Calculated properties

formula  space group  case  theory  remark  result  experiment
KBC4N4  I41/a  neutral C vacancy, 40-atom cell, from the pure elements  HSE06  doubtful: it includes the strain energy of another functional's geometry  E_form 2.5 eV  -
RhPt2Ge4  C2/m  (010) slab, 8.4 Å film  vdW-DF2  doubtful: it includes the strain energy of another functional's geometry  surface energy per unit area 0.9 J m-2  -
CoNiCu  P4/nmm  (100) slab, 6.2 Å film  SCAN+rVV10  -  magnetic moment per atom 0.8 μ_B/atom  -
WMoSiGe3  Cm  neutral V_Ge (next to 3 Ge, 3 Mo, 2 Si and 2 W), 36-atom cell, from the pure elements  rMS-RPBEl  doubtful: it includes the strain energy of another functional's geometry  E_form 2.0 eV  -
Ti3Ni  Pm-3n  Zn substituting for Ni, 1 in 8  PBEsol  -  substitution energy 0.3 eV  -
ordered In0.25Al0.75N  R3m  -  RS-DDH  -  theoretical largest eigenvalue gap in the neighborhood of the Fermi level 2.848 eV; theoretical E_gap (HOMO-LUMO) 2.848 eV  -
InGeO3  P-31m  -  PBEsol  -  Debye temperature Θ_D from the average sound velocity 388.6 K  -
In2ZrTiF10  Cm  -  HSE06  -  theoretical band gap 2.5 eV  -
Ti3AsSe3  P63/m  (0001) surface, 8.8 Å film  HSE06  -  electronic density of states near the Fermi level (within about 0.2 eV) 0.650 states/eV per atom  -
Ti2MoAl  P4/mmm  (110) slab, 9.1 Å film  r2SCAN+SOC  -  electronic density of states near the Fermi level (within about 0.2 eV) 0.994 states/eV per atom  -
KSbO3 (potassium metaantimonate)  Fd-3m  -  r2SCANh  -  theoretical largest eigenvalue gap in the neighborhood of the Fermi level 2.878 eV; theoretical E_gap (HOMO-LUMO) 2.878 eV  -
Sc2Pt9Bi  P4/mmm  Pd substituting for Pt (site 3 of 4), 1 in 18  HISS  -  electronic density of states near the Fermi level (within about 0.4 eV) 0.370 states/eV per atom  -
MnAgIn2Se4  I-42m  -  r2SCAN+rVV10  -  electronic density of states near the Fermi level (within about 0.4 eV) 0.309 states/eV per atom; spin polarization near the Fermi level -28.09 %; highest spin moment of any atom 4.367 Bohr magnetons  -
KTlCl2  R-3m  neutral V_K, 28-atom cell  PBEsol  -  total spin moment m_s of the cell 0.998 Bohr magnetons; highest spin moment of any atom 0.071 Bohr magnetons  -
Nb3Cr  Fm-3m  (110) surface, 11.2 Å film  WC  -  electronic density of states near the Fermi level (within about 0.2 eV) 1.235 states/eV per atom  -
Rb2InBiI6  Fm-3m  -  PET-OMat-S (machine-learned potential)  -  formation energy from the elements -1.0 eV/atom  -
IrAu2Zn6  C2/m  -  r2SCAN  -  theoretical band gap 0.0 eV  -
β-silicon carbide  -  vanadium at the Si position, 3.7% V  HSE06  doubtful  theoretical largest eigenvalue gap in the neighborhood of the Fermi level 1.392 eV  undoped SiC (3C, F-43m): band gap 2.36 eV (298 K)
Zr2Pt2AlBi  I-42d  -  PBEsol  doubtful  directionally averaged hole effective mass (harmonic mean) 1.306 m₀  -
RbCaVCl6  P312  -  PBEsol  -  highest spin moment of any atom 1.845 Bohr magnetons  -
Ti2NbMoC4  R-3m  (11-20) surface, 6.1 Å film  r2SCAN  -  mean nearest-neighbour distance 2.055 Å; film thickness (nucleus to nucleus) 4.628 Å; shortest nearest-neighbor distance 1.985 Å  -
Ga5AlAs5Sb  Pm  Zn_Al, 1 in 4  HSE06  -  theoretical largest eigenvalue gap in the neighborhood of the Fermi level 0.907 eV; theoretical E_gap (HOMO-LUMO) 0.000 eV  -
Ba5AuAg4  P4/mmm  neutral Ba-on-Au antisite, 40-atom cell  PBEsol  -  electronic density of states near the Fermi level (within about 0.4 eV) 0.798 states/eV per atom  -
MoCrPt14  P4/mmm  neutral V_Pt (site 3 of 5), 32-atom cell, from the pure elements  MACE-MPA-0 (machine-learned potential)  -  E_form 1.4 eV  -